Computed values

A surface P atom (bonded to 3 In, and to O of the adsorbate; 0.1 Å below the adsorbate-free surface's top heavy atom) beside reacted N2O (split into N2 (with no bond to the surface) and O (on P)) on bare, unpassivated (110) InP (adsorbed at a surface density of 0.68 × 10¹⁴ per cm²) was studied in PBEsol ΔSCF on r²SCAN+rVV10 geometries (remark: its lab check passed, but had no case like this; other products may be lower), where its P 2p3/2 BE (vs. E_vac of the adsorbate-free surface, one-point calibration to experiment) equals 134.71 eV and its P 2p3/2 core-level shift with respect to the substrate line equals 1.21 eV.